Relaxed structures from a DFT study of the reaction Ga (adatom) + As (top layer) → Ga (top layer) + As (adatom) (an adatom's exchange into the top layer) on clean Si(001)-2×1, with its top layer of As

They can include metastable forms and reference structures, such as a clean host or a free molecule. Learned potentials proposed many of the starting structures, and made any amorphous part.

A slab (As16GaH32Si96, net moment 1 μB), relaxed in r2SCAN+rVV10 with the first 64 atoms held:
145
Lattice="15.3748 0 0 0 15.3748 0 0 0 25" pbc="T T F"
H 1.922 0.789 6
H 5.766 0.789 6
H 9.609 0.789 6
H 13.453 0.789 6
H 1.922 3.055 6
H 5.766 3.055 6
H 9.609 3.055 6
H 13.453 3.055 6
H 1.922 4.633 6
H 5.766 4.633 6
H 9.609 4.633 6
H 13.453 4.633 6
H 1.922 6.899 6
H 5.766 6.899 6
H 9.609 6.899 6
H 13.453 6.899 6
H 1.922 8.476 6
H 5.766 8.476 6
H 9.609 8.476 6
H 13.453 8.476 6
H 1.922 10.742 6
H 5.766 10.742 6
H 9.609 10.742 6
H 13.453 10.742 6
H 1.922 12.32 6
H 5.766 12.32 6
H 9.609 12.32 6
H 13.453 12.32 6
H 1.922 14.586 6
H 5.766 14.586 6
H 9.609 14.586 6
H 13.453 14.586 6
Si 1.922 1.922 6.968
Si 5.766 1.922 6.968
Si 9.609 1.922 6.968
Si 13.453 1.922 6.968
Si 1.922 5.766 6.968
Si 5.766 5.766 6.968
Si 9.609 5.766 6.968
Si 13.453 5.766 6.968
Si 1.922 9.609 6.968
Si 5.766 9.609 6.968
Si 9.609 9.609 6.968
Si 13.453 9.609 6.968
Si 1.922 13.453 6.968
Si 5.766 13.453 6.968
Si 9.609 13.453 6.968
Si 13.453 13.453 6.968
Si 0 1.922 8.327
Si 3.844 1.922 8.327
Si 7.687 1.922 8.327
Si 11.531 1.922 8.327
Si 0 5.766 8.327
Si 3.844 5.766 8.327
Si 7.687 5.766 8.327
Si 11.531 5.766 8.327
Si 0 9.609 8.327
Si 3.844 9.609 8.327
Si 7.687 9.609 8.327
Si 11.531 9.609 8.327
Si 0 13.453 8.327
Si 3.844 13.453 8.327
Si 7.687 13.453 8.327
Si 11.531 13.453 8.327
Si 3.888 0 9.683
Si 7.646 0 9.683
Si 11.579 0 9.68
Si 15.334 0 9.683
Si 3.88 3.839 9.674
Si 7.652 3.846 9.69
Si 11.569 3.846 9.685
Si 15.337 3.84 9.675
Si 3.891 7.687 9.689
Si 7.645 7.687 9.692
Si 11.56 7.687 9.699
Si 15.329 7.687 9.682
Si 3.88 11.536 9.674
Si 7.653 11.528 9.69
Si 11.569 11.528 9.685
Si 15.338 11.535 9.675
Si 1.924 0 10.932
Si 9.616 0 10.926
Si 1.921 3.841 10.93
Si 1.92 7.687 10.931
Si 1.921 11.533 10.93
Si 9.615 3.869 10.959
Si 9.595 7.687 10.973
Si 9.615 11.505 10.959
Si 5.766 0 11.15
Si 13.456 0 11.15
Si 5.753 3.828 11.13
Si 13.462 3.83 11.13
Si 5.753 11.546 11.13
Si 13.462 11.545 11.129
Si 5.772 7.687 11.165
Si 13.451 7.687 11.151
Si 1.924 1.921 12.228
Si 9.618 1.923 12.224
Si 1.914 5.764 12.225
Si 1.915 9.611 12.225
Si 1.925 13.454 12.228
Si 9.618 13.451 12.224
Si 9.588 5.782 12.307
Si 9.588 9.593 12.308
Si 5.744 5.73 12.546
Si 13.466 5.739 12.539
Si 5.745 9.645 12.546
Si 13.467 9.636 12.538
Si 5.768 1.919 12.565
Si 13.459 1.921 12.563
Si 5.768 13.456 12.565
Si 13.459 13.454 12.563
Si 0.174 1.921 13.742
Si 3.675 1.921 13.743
Si 7.867 1.897 13.738
Si 11.368 1.92 13.742
Si 0.166 5.761 13.739
Si 3.665 5.758 13.733
Si 0.166 9.615 13.738
Si 3.665 9.616 13.733
Si 0.174 13.454 13.742
Si 3.675 13.454 13.743
Si 7.867 13.477 13.738
Si 11.368 13.454 13.742
Si 7.777 5.65 13.794
Si 11.412 5.746 13.759
Si 11.413 9.629 13.759
Si 7.776 9.724 13.793
Ga 8.266 7.687 14.964
As 0.644 0 15.17
As 3.201 0 15.171
As 8.336 0 15.165
As 10.895 0 15.172
As 0.64 3.843 15.17
As 3.197 3.844 15.168
As 8.338 3.765 15.198
As 10.901 3.83 15.188
As 0.635 7.688 15.163
As 3.2 7.687 15.154
As 11.702 7.688 15.197
As 0.64 11.532 15.169
As 3.197 11.531 15.168
As 10.901 11.545 15.188
As 8.338 11.608 15.198
As 9.813 7.703 16.772
